Computed values

With r²SCAN, we obtain for CaP3 (C2/m) an average nearest-neighbor distance around P (CN = 2) of 2.192 Å.